- SiO2 on Si(001) under 1.5% biaxial compression, Si atom (bonded to 4 O at 1.60 to 1.62 Å; bonded to the added O; 0.3 Å into the Si from the interface) at interstitial O (charge 0; 0.1 Å into the Si from the interface) in a stack: PBEsol ΔSCF on HSE06 geometries (remark: atoms' shifts narrowly missed their lab check; one small model of the interface; the frozen core made Si's shifts 12% too large in test molecules) core-level Si 2p binding-energy shift (relative to the mean line inside the Si without the defect) 2.89 eV, initial-state part of the Si 2p shift (relative to the mean line inside the Si without the defect) 1.25 eV, final-state (screening) part of the Si 2p shift (relative to the mean line inside the Si without the defect) 1.64 eV
- nitrided SiO2 on the polar faces of 4H-SiC, Si atom (bonded to 4 O at 1.56 to 1.83 Å; 2.9 Å from the defect's centre; 3.4 Å into the amorphous SiO2 from the interface at the C face (000-1) of 4H-SiC) at an O vacancy (charge +2; 4.3 Å into the amorphous SiO2 from the interface at the C face (000-1) of 4H-SiC) in a stack: r2SCAN ΔSCF on HSE06 geometries (remark: atoms' shifts narrowly missed their lab check; one small model of the interface; atoms move off their sites; a final state kept from drawing electrons into an empty level; the frozen core made Si's shifts 12% too large in test molecules; includes this model's interface dipole) core-level Si 2p binding-energy shift (relative to the mean line inside the 4H-SiC without the defect) 4.90 eV